First-principles data

RuO(CH₃)F₃* → RuOF₃* + CH₃* on Ru(0001) was studied in rev-vdW-DF2 (remark: further bonds break past the saddle), where its stretched Ru-C bond length in the TS geometry (bond breaking) equals 2.46 Å, its TS imaginary mode frequency with a frozen slab (absolute value) equals 229 cm⁻¹, its q_Bader(ads) at the TS equals -1.65 e and its ZPE correction to the forward barrier equals -0.04 eV.